Computed values

* orthorhombic Cu3TaS2Te2 (Cmm2), -3% axial strain in the [010] direction: HSE06 calculated band gap 1.98 eV
* Sr3TiAl2O9 (P-3m1), +0.5% biaxial strain in the (0001) plane: r2SCAN lowest optical phonon frequency at Γ (imaginary shown as negative) 131.4 cm⁻¹
* La2Y2PSbBi2 (P2/m), -1.2% biaxial strain in the (100) plane: HSE06 mean atomic volume 30.8 Å³/atom
* monoclinic Rh2GaSi2 (C2/m): LDA density of states N(E) averaged over approximately EF ± 0.4 eV 0.256 states/eV per atom
* monoclinic Mg2CdZnSe4 (Cm): r2SCAN mean atomic volume 26.0 Å³/atom
* W3Li2 (I4/mmm): PBEsol density of states N(E) averaged over approximately EF ± 0.4 eV 0.827 states/eV per atom, max. Γ phonon freq. (computed cell) 441.6 cm⁻¹
* Sn2GeSi (P3m1): r2SCAN mean atomic volume 27.9 Å³/atom
* monoclinic InGaAl2N3As (Pm): OFR2 ΔHf -0.47 eV per atom
* monoclinic SrGeNb2O8 (C2/m), (001) biaxial strain, ε = -2%: HSE06+BSE lowest direct exciton binding energy 1.222 eV, lowest bright exciton energy 4.745 eV, index of refraction n at a wavelength of 589 nm accounting for electron-hole attraction 1.931
* tetragonal SrFeCoSi2 (I-4m2): HISS mean atomic volume 16.7 Å³/atom
* monoclinic KClF2 (C2/m): HSE06+BSE lowest direct exciton binding energy 4.822 eV
* monoclinic SrGeV2O8 (C2/m): CHGNet 0.3.0 (machine-learned potential) bulk modulus B0 41 GPa
* tetragonal Sr4CaS5 (I4/mmm): PBEsol bulk modulus B0 55 GPa
* hexagonal Ti6ZnSi (P-6m2): PBEsol bulk modulus B0 132 GPa
* cubic AlRuPdIn (F-43m): PBEsol mean atomic volume 15.1 Å³/atom
* rhombohedral MgSnCu3Ag (R3m): PBEsol density of states N(E) averaged over approximately EF ± 0.2 eV 0.158 states/eV per atom, VRH shear modulus G 50.46 GPa, E_Hill 131.0 GPa, elastic stiffness c11 182.1 GPa, elastic stiffness c12 73.63 GPa, elastic stiffness c13 71.40 GPa
* triclinic Co3Nb2O8 (P-1): PBEsol lowest optical phonon frequency at Γ (imaginary shown as negative) 93.43 cm⁻¹
* orthorhombic LiGaSSe (I212121), (010) biaxial strain, ε = -1%: PBEsol total energy per atom referenced to zero strain 0.832 meV atom⁻¹, mean biaxial stress (tension positive) -0.635 GPa
* monoclinic CsAlSe3 (Cc), (001) biaxial strain, ε = -0.8%: r2SCAN calculated band gap 2.10 eV
* cubic Cs2KCoH6 (Fm-3m): r2SCAN mean atomic volume 16.2 Å³/atom
* orthorhombic RbAuSe (Cmcm): r2SCAN calculated minimum direct energy gap 2.384 eV
* RbK3SeSO6 (P3m1): r2SCAN conduction-band effective mass 1.86 m_e
* orthorhombic Rb2K3AgO2Te (Pmm2), (100) biaxial strain, ε = +3%: r2SCAN maximum first-shell bond length around potassium 2.863 Å, (100) out-of-plane strain -1.659 %
* trigonal Sc6O (P-31m), under uniaxial strain of -4.5% in the [0001] direction, other dimensions fixed: SevenNet-l3i5 (machine-learned potential) total energy per atom referenced to zero strain 21.96 meV atom⁻¹, uniaxial stress (tension positive) -7.179 GPa
* tetragonal Zn5Ga2S8 (I-4m2): PBEsol ΔHf -0.78 eV per atom
* stannite Cu2CdSnSe4 (I-42m): PET-MAD-S 1.6 (machine-learned potential) lowest optical phonon frequency at Γ (imaginary shown as negative) 51.26 cm⁻¹
* tetragonal SrAuSi3 (I4mm): r2SCAN mean atomic volume 19.4 Å³/atom
* triclinic LiRuCl6 (P-1): r2SCAN Debye temperature from elastic constants 232.1 K
* monoclinic ScHOSe (P21/m): HSE06 calculated minimum direct energy gap 2.937 eV
* W3MoS5Se3 (P3m1): r2SCAN (remark: doubtful: it includes the strain energy of another functional's geometry) ΔHf -0.80 eV per atom
* orthorhombic Cd3HgSeTe3 (Amm2): PBEsol bulk modulus B0 49 GPa
* monoclinic V4Cr2N3 (C2): r2SCAN density of states N(E) averaged over approximately EF ± 0.2 eV 0.814 states/eV per atom, VRH shear modulus G 147.8 GPa, E_Hill 380.1 GPa, isotropic Poisson ratio (VRH) 0.285, polycrystalline P-wave velocity 8.749 km s⁻¹, isotropic aggregate VS 4.793 km s⁻¹